Computed values

| Formula | System | Functional | Remark | Result |
|---|---|---|---|---|
| C on Si's site near the interface of nitrided SiO2 on the polar faces of 4H-SiC | 0.7 Å into the 4H-SiC from interface 1, the Si face, (0001), of 4H-SiC against nitrided SiO2, at a site bonded to 3 C + 1 N | HSE06 | one site in one model; this method missed its lab check; includes rebonding | E_vert(+1 → 0) − EV in 4H-SiC 1.64 eV; E_rel (q: +1 → 0, after the vertical transition) 1.28 eV; ΔQ (+1/0) 4.1 amu^½ Å |
| a Si vacancy near the interface of Al2O3 on 4H-SiC(0001) | 5.9 Å into the 4H-SiC from interface 1, the Si face, (0001), of 4H-SiC against Al2O3, at a site bonded to 4 C | HSE06 | one site in one model; this method missed its lab check | E_vert(-1 → -2) − EV in 4H-SiC 2.77 eV; E_rel (q: -1 → -2, after the vertical transition) 0.35 eV; E_vert(-2 → -1) − EV in 4H-SiC 2.05 eV; E_rel (q: -2 → -1, after the vertical transition) 0.37 eV; ΔQ (-1/-2) 0.9 amu^½ Å |